| formula | system | theory | remark | binding energy (positive if bound) relative to interstitial F 6.3 Å into the amorphous InGaZnO4 (Fermi level at the VBM of amorphous InGaZnO4) [eV] |
|---|---|---|---|---|
| Al on Ga's site with added F near the interface of amorphous Al2O3 on amorphous InGaZnO4 | 2.2 Å into the amorphous InGaZnO4 from interface 1 | r²SCAN | one site in one model; includes a wider rearrangement of the stack; not checked against measurements | -0.42 |